r2SCAN predicts that Co3Ge4Pt [Pm, no. 6] has a density of states within about 0.4 eV of the Fermi level of 0.540 states/eV per atom.
AM05 gives an O-for-N substitution (O_{N}) (next to 3 Ta and 3 Ti) in Al2N2TaTi3 [P3m1, no. 156] (1 out of 8) a density of states within about 0.4 eV of the Fermi level of 0.458 states/eV per atom.
LDA predicts that a Hf-for-Ti substitution (Hf_{Ti}) in PoTi [P63/mmc, no. 194] (25% Hf doping) has a density of states within about 0.4 eV of the Fermi level of 0.766 states/eV per atom.
LDA gives a Sn-for-Ge substitution (Sn_{Ge}) in A15 GeV3 [Pm-3n, no. 223] (1 out of 8) a density of states within about 0.4 eV of the Fermi level of 1.283 states/eV per atom.
r2SCAN gives MnNi2Pd9 [P4/mmm, no. 123] a density of states within about 0.4 eV of the Fermi level of 1.018 states/eV per atom, a spin polarisation near the Fermi level of -50.06 % and a largest spin moment on one atom of 4.232 μB.
HISS gives Sr substituting for La (next to 8 La, 2 Ru and 2 Sn) in La4RuSn [C2/c] (1 in 16) (remark: doubtful: the cells may differ in a second way, such as a distortion that only some of them made, so their differences needn't come from the stated change) a density of states within about 0.4 eV of the Fermi level of 0.693 states/eV per atom.
r2SCAN+SOC gives AlGeTa6 [Pm-3, no. 200] a density of states within about 0.4 eV of the Fermi level of 1.012 states/eV per atom.
HSE06 predicts that La2CoPdC [P4/mmm] has a density of states within about 0.4 eV of the Fermi level of 0.408 states/eV per atom.